First-principles data

[r2SCAN on r2SCAN+rVV10 geometries] amorphous SiO2 surface at a coverage of 4.1 OH per nm², N atom (in C8H25N4Sn; bonded to 2 C and Sn; accepting an H bond from O) of reacted Sn(NMe2)4 (turned into C8H25N4Sn (with H from the slab, on O)), surface coverage 0.69 nm⁻² (remark: one small patch, and a learned potential made the glass; the surface is metastable, as it has a lower form; other products may be lower): Bader charge on N in the ground state = -1.27 e, Bader charge on N in the core-hole state, including the charge of the hole = -1.19 e, gain in QTAIM electron population of the adsorbate due to the core hole (exaggerates the charge transfer) = 0.16
[CCSD(T)//ωB97X-D3(BJ)] the gas-phase dissociation GeCl2(OMe) → GeCl2 + OCH3 (remark: not checked against measurements): BDE at 0 K = 1.75 eV
[r2SCAN+rVV10] ClF3 on the bare NiAl(110) surface, coverage 1.08 per nm², reacted: split into Cl (on Al and Ni) and 3 × F (on Al), 3 Cl-F bonds opened (remark: this method missed its lab check): energy of reactive adsorption from the gas phase, negative for exothermic adsorption = -11.43 eV
[r2SCAN+rVV10//rev-vdW-DF2] loss of one F atom from adsorbed SiF4 to the Ir(211) surface, leaving SiF3* and F*, at a silicon precoverage of 16.4 atoms per nm², 1.09 nm² surface supercell (remark: the same calculation in rev-vdW-DF2 missed its lab check on clean surfaces' barriers; the surface itself rearranges; the layer rearranges into a lower form than its reference; the layer is metastable): barrier height from the adsorbed reactant to the transition state = 0.96 eV, reverse activation energy relative to the separately adsorbed products = 1.76 eV
[ωB97X-D3(BJ)] gaseous Nb(OH)4⁺, singlet, cation of: tetrahydroxoniobium: Nb(center)–O(ligand) distance = 1.814 Å, θ_min(O–Nb–O) = 109 °, widest O–Nb–O angle = 110 °
[PBEsol (partly with r2SCAN force constants) + T-matrix and Boltzmann transport] zinc blende GaP, substitutional antimony impurity at the gallium site (Sb(Ga)), defects of charge +2 at 1×10²⁰ cm⁻³, 300 K, single-mode relaxation time approximation, no scattering by free electrons or holes (remark: the same calculation in r2SCAN missed its lab check on dopants that give free carriers; the defect's scattering is probably a little low): frequency below which phonons carry 50% of the heat = 1.6 THz, phonon mean free path (MFP) at which cumulative κ reaches 50% of the total = 550 nm
[RPBE//rev-vdW-DF2] the reaction AlH3(N(CH3)3)* → AlH2(N(CH3)3)* + H* on Ni(111) (remark: it probably has a faster way to split): barrier height from the adsorbed reactant to the transition state = 0.02 eV, ETS − E(gas-phase reactant) = -1.73 eV
[r2SCAN+rVV10] hydroxylated monoclinic HfO2(-111), with 2.3 terminal OH and 2.3 bridging OH per nm², reaction O-H* + O-Hf(NMe2)3* → (O)2Hf(NMe2)2* + HNMe2 (later ligand exchange; following O-H* + Hf(NMe2)4 → O-Hf(NMe2)3* + HNMe2; the grafted Hf is bonded to two O of the surface), 1.31 nm² cell: R(H-N) in the transition-state geometry, new bond = 1.35 Å, TS bond length of the O–H bond that is cleaved = 1.20 Å, TS bond length of the shorter of the two Hf–N bonds that are cleaved = 2.20 Å, TS bond length of the longer of the two Hf–N bonds that are cleaved = 3.67 Å, lower bound on the imaginary frequency of the transition state = 899 cm^-1
[HSE06] Na2CdSn (P63/mmc), r2SCAN structure (remark: its Fermi surface is small, so slight doping could change this greatly): average carrier speed at the Fermi level = 3.50 ×10⁵ m/s
[PBEsol + a wind-force scattering model] CaSi (Cmcm), vacancy-mediated Ca self-diffusion jump, jump vector (-0.5, -0.22, -0.5) in fractional coordinates, jump length 3.83 Å (remark: the same calculation in r2SCAN missed its lab check; the calculated sign isn't robust): electron-wind parameter K = ρZ_wind for I ∥ jump vector, counted negative when the wind drives the atom along the electron flow = -3 μΩ cm
[r2SCAN+rVV10] AlN held in the flat h-BN-type structure with 25% cation substitution by boron arranged as complete [0001] columns, unstrained Al36B12N48 supercell: average QTAIM atomic charge of Al = 2.52 e, average QTAIM atomic charge of B = 2.22 e, average QTAIM atomic charge of N = -2.44 e
[optB88-vdW//rev-vdW-DF2] the reaction CH3C(O)C(CH)CH2* + O* → CH2C(CH)C(CH2)O* + OH* on Ru(10-11) (remark: not checked against measurements): ΔrE for separately adsorbed species = 0.39 eV
[detailed balance with unit sticking on optB88-vdW//rev-vdW-DF2] SiCl3F/CoSi2(111) (Si-terminated) (remark: the same calculation in rev-vdW-DF2 missed its lab check on binding energies): base-10 logarithm of the desorption rate constant in s⁻¹ at 200 °C = 11.4, base-10 logarithm of the desorption rate constant in s⁻¹ at 300 °C = 12.1, base-10 logarithm of the desorption rate constant in s⁻¹ at 400 °C = 12.6
[r2SCAN] ZnO (P63mc), Cd_Zn at the (11-20) prismatic stacking fault, R = 1/2[1-101], q = 0: Q_Bader(Cd), site nearest the fault plane = 1.21 e, d_min(Cd–X) at the site nearest the fault plane, X = any neighboring atom = 2.115 Å, Bader charge of Cd far from the fault = 1.22 e, distance between Cd and its closest neighboring atom, far from the fault = 2.162 Å, ΔV_rel at a site remote from the fault plane = 7.6 Å³
[ωB97X-D3(BJ)] transition structure for MoH2Br4 formation from MoBr4 and H2 by gas-phase oxidative addition, along the singlet reaction coordinate: imag. freq. (abs. value) = 150 cm^-1, net charge of the first reactant fragment from Hirshfeld population analysis = 0.06 e
[PBEsol] CsCl-type CaPd (Pm-3m), structure optimized with r2SCAN: average carrier speed at the Fermi level = 7.52 ×10⁵ m/s
[ωB97M-V//ωB97X-D3(BJ)] MoOCl2⁺ formation from gaseous MoO2Cl2⁺ by neutral loss of O (remark: not checked against measurements): ΔE of dissociation at 0 K = 3.42 eV
[TASK] O vacancy with 2 Al in place of Zr and Hf beside it near the interface of orthorhombic Hf0.5Zr0.5O2(100) on amorphous SiO2, offset 0.7 Å from interface no. 1 toward the interior of the orthorhombic Hf0.5Zr0.5O2 (remark: one site in one model; includes a wider rearrangement of the stack; the same calculation in HSE06 missed its lab check): (0/-2) charge transition level above the VBM of orthorhombic Hf0.5Zr0.5O2 = 5.11 eV
[HSE06 ΔSCF on r2SCAN geometries] amorphous InGaO_x (In/Ga = 1/1), metal with a share of the trapped electrons at an O vacancy (charge 0) (remark: not checked against measurements; a learned potential made the glass; some sites may ionize in a larger cell; some sites aren't minima in HSE06; some sites include a lasting rearrangement of the glass): mean Ga 2p core-level binding-energy shift over 14 Ga sites (relative to the Ga mean in the defect-free film) = -0.47 eV, Ga 2p XPS binding-energy shift from the element's average in the defect-free film (lowest of 14 sites occupied by Ga) = -1.11 eV, Ga 2p BE shift vs. the defect-free film's Ga mean (highest of 14 sites occupied by Ga) = -0.18 eV, intersite spread in the chemical shift of the Ga 2p photoelectron binding energy (1σ, restricted to the 14 sites where that atom is Ga) = 0.28 eV, Ga 2p core-level shift (CLS) averaged over the 11 sites with 3 O as bonded neighbours and referenced to the mean Ga binding energy in the defect-free film = -0.44 eV, Ga 2p core-level shift (CLS) averaged over the 3 sites with 4 O as bonded neighbours and referenced to the mean Ga binding energy in the defect-free film = -0.59 eV
[r2SCAN] BaTiO3 (P4mm), tetragonal perovskite structure, in tension along [001], other stresses relaxed (remark: in r2SCAN the structure is unstable, or nearly so, even before it's strained): true stress σ at a tensile strain of 1% = 0.75 GPa, true stress σ at a tensile strain of 2.5% = 1.64 GPa, true stress σ at a tensile strain of 5% = 2.68 GPa, true stress σ at a tensile strain of 7.5% = 3.26 GPa, true stress σ at a tensile strain of 8.1% = 3.40 GPa, true stress σ at a tensile strain of 8.8% = 3.47 GPa
[rev-vdW-DF2//r2SCAN+rVV10] initially bare Si0.5Ge0.5(100), with buckled dimers (p(2×2)), after adsorbing 4.9 Br per nm², surface unit cell of 1.23 nm² (remark: one random arrangement of the alloy; r2SCAN+rVV10 missed its lab check on level shifts): vacuum potential energy step change from the unmodified surface, relative to the deep-slab potential = 0.70 eV
[r2SCAN] indium-doped Si3Ge (P-4m2) containing 1.9×10²⁰ cm⁻³ of substitutional In_Ge (1.56% of that sublattice), ordered alloy, neutral dopants in a periodic supercell, undoped r2SCAN lattice parameters (remark: not checked against measurements): difference in Fermi level depth in the valence band (with SOC minus without, undoped host, rigid bands, equal hole count) = 0.035 eV
[r2SCAN-D4//ωB97X-D3(BJ)] gas-phase dissociation MoO2Cl2(SMe2) → MoO2Cl(SMe2) + Cl (remark: not checked against measurements): BDE at 0 K = 3.56 eV
[r2SCAN molecular dynamics] bare (110) face of Mo, one impact of a neutral 5 eV F atom, normal incidence, aimed 0.1 Å from the topmost Mo atom, impact parameters 0.10 Å to top-layer Mo and 1.47 Å to Mo lying 2.1 Å below the top, slab temperature 0 K, depth measured from the topmost host atom (negative above it) (remark: the total energy wasn't well conserved; one trajectory, not a mean): kinetic energy of the substrate at t = 1.1 fs = 0.00 eV, kinetic energy of the substrate at t = 8.1 fs = 0.02 eV, kinetic energy of the substrate at t = 14.6 fs = 0.05 eV, kinetic energy of the substrate at t = 21.1 fs = 0.92 eV, kinetic energy of the substrate at t = 26.3 fs = 3.46 eV, kinetic energy of the substrate at t = 34.7 fs = 2.86 eV